First-principles data

At the r2SCAN level, Na₃NpO₄(OH)₂·2H₂O (P2₁/c) shows a formation enthalpy of -1.73 eV per atom.
At the r2SCAN level, Y2MgCu4Ga3 (P-4m2) shows a formation enthalpy of -0.41 eV per atom.
At the r2SCAN+rVV10 level, C₁₃H₈Br₂ClNO (P1̄) shows a formation enthalpy of -0.05 eV per atom.
At the r2SCAN+rVV10 level, CsSn₃Br₇ (C2/m) shows a formation enthalpy of -1.03 eV per atom.